Simulation summary

r²SCAN0 gives rhombohedral PbCd$_{5}$SSe$_{5}$ (space group R3) (keeping the Cd$_{5}$HgSSe$_{5}$ lattice) (remark: doubtful: a control may not isolate what it is meant to, or may not be quite as described) a calculated E$_{gap}$ of 1.94 eV.